DFT results

We ran r2SCAN+rVV10 on the etch step *Sr + *OH + HF(g) + H2O(g) → *Sr-F + H2O(g) + H2O(g) (HF turning OH into H2O, with H2O as the proton's relay, with its F going to Sr) on hydroxylated tetragonal SrTiO3(001), SrO-ended, with 3.3 OH that bridge two Sr and 3.3 lattice OH per nm² (1.21 nm² cell) (remark: the surface is metastable, as it has a lower form) and found that its r(Sr–F) for the newly formed bond, product is 2.46 Å.